With HSE06 ΔSCF on r2SCAN+rVV10 geometries, we obtain for a C atom (in C11H25HfN3; bonded to 3 H and N; 3.0 Å above the adsorbate-free surface's top heavy atom; one of 5 alike) of reacted HfCp(NMe2)3 (turned into C11H25HfN3 (with H2 from the slab, on O)) on hydroxylated α-quartz SiO₂(0001) (9.7 geminal OH/nm²) (coverage 0.70 per nm²) (remark: not checked against measurements; other products may be lower) a ΔBE(C 1s) vs. C bonded to 3 H and 1 N in HfCp(NMe2)3(g) of 1.13 eV.